Sc4AgZn5 (P4/mmm), neutral Zn vacancy (site 2 of 3), 40-atom cell, from the pure elements; PET-OMAD-S (machine-learned potential); formation energy E_f: 1.21 eV